DFT results

r²SCAN predicts that Zr3TiAs2P2 (space group #156) has an unscreened intraband plasma energy of 2.77 eV, a minimum unscreened ħω_p over polarizations of 2.03 eV, a first (lowest) plasmon energy of 18.90 eV, a solar absorptance at zero transmittance of 46 %, a T_vis of a 10 nm film of 26 % and a hyperbolic bandwidth of 0.00 eV. r²SCAN+U shifted to the HSE06 gap predicts that MgMnV(PO4)2F2 (space group #1) has an index of refraction at 589 nm along a principal axis tilted 47° from a of 1.65, a RI at 589 nm (vibration direction 38° from b) of 1.83 and a n at 589 nm along the indicatrix axis 30° from the crystallographic c axis of 3.50. r²SCAN gives Y4CuGa (space group C2/c) a local magnetic moment on Ga of -0.06 Bohr magnetons. r²SCAN gives TlPbCuAs2S5 (space group #2) a per-atom electron population of the occupied Cu(3d) states of 9.7, a barycentre of the filled part of the Cu 3d band referenced to the valence band edge Ev of -1.38 eV, a per-atom electron population of the occupied As(4s) states of 1.7, a barycentre of the filled part of the As 4s band referenced to the valence band edge Ev of -10.70 eV, a per-atom electron population of the occupied As(4p) states of 2.8 and a per-atom electron population of the occupied S(3p) states of 4.6.